Within DFT (PBEsol), Au2Ga2P2SbAs [P2] is found to have a min. optical phonon freq. at Γ (imag. as negative) of 40.69 1/cm.
LiAg2Ge [Fm-3m] was studied in DFT (PBEsol), where its C44 equals 55.58 GPa and its Poisson's ratio (Voigt–Reuss–Hill average) equals 0.349.
Within HSE12s, Nb6Cr [C2/m] (+1% uniaxial strain along [100]) is found to have an average DOS within approximately ±0.2 eV of the Fermi level of 0.929 states/eV per atom, a strain energy of 0.638 meV/atom and a uniaxial stress (tension positive) of 1.515 GPa.
Within DFT (PBEsol), Zn5S4Se [I-4] is found to have an E_f of -0.8 eV/atom.
Within rSCAN, CsRbLi4AsP [Pmm2] is found to have an electron effective mass m* of 0.28 m_0.
Within DFT (PBEsol), MgCd2HgTe4 [P-42m] (remark: without LO-TO splitting) is found to have a maximum zone-center phonon frequency (no LO-TO splitting) of 246 1/cm.
Cd3ZnIn2 [P4/mmm] was studied in DFT-LDA, where its average DOS within approximately ±0.2 eV of the Fermi level equals 0.356 states/eV per atom.
LiAgIn2Se3S [P1] was studied in HSE12s, where its polycrystalline longitudinal elastic wave velocity vl equals 3.612 km s⁻¹, its speed of sound (shear waves, polycrystal) equals 1.830 km s⁻¹ and its Debye characteristic temperature from elastic data equals 205.3 K.
Mg4ZnO5 [Immm] ((010) biaxial strain, ε = -1%) was studied in AK13, where its calculated minimum direct band gap equals 4.924 eV.
Within DFT (PBEsol), CoPb2 [I4/mcm] is found to have a Debye characteristic temperature from elastic data of 205.7 K.
Within r2SCAN+D3(BJ), In2Al4Se3S3 [Cm] is found to have a highest phonon frequency at q = 0 for the cell used in the calculation of 466.5 1/cm and an alloy formation enthalpy from the C2/m parent compounds InAl2S3 and InAl2Se3 of -5.400 meV/atom.
Within rVV10, ReTe2 [P-6m2] is found to have an average DOS within approximately ±0.2 eV of the Fermi level of 0.872 states/eV per atom.
FeCo3Sn8 [P422] was studied in DFT (PBEsol), where its cell volume per atom equals 18 Å³/atom.
Sc4InAl [P-6m2] was studied in PET-MAD-S 1.6 (machine-learned potential), where its GH equals 44.01 GPa, its Hill Young's modulus EH equals 108.0 GPa, its C11 equals 132.3 GPa, its C12 equals 48.60 GPa, its C13 equals 26.47 GPa and its C33 equals 128.1 GPa.
La2PtAg [P4/mmm] (lattice fixed to that of Y2PtAg) was studied in r2SCAN meta-GGA, where its average DOS within approximately ±0.2 eV of the Fermi level equals 0.892 states/eV per atom, its avg. Fermi velocity vF equals 4.589 10⁵ m/s, its orientationally averaged unscreened plasma frequency equals 5.869 eV, its ωp (basal plane) equals 6.106 eV, its ħω_p,c equals 5.362 eV and its directionally averaged resistivity–mean free path product equals 8.285 10⁻¹⁶ Ω m².
Within HSE06 hybrid DFT, WRu4Al3 [I4/mmm] (-2.25% uniaxial deformation along [100]) is found to have an average DOS within approximately ±0.2 eV of the Fermi level of 0.201 states/eV per atom and a uniaxial stress (tension positive) of -8.832 GPa.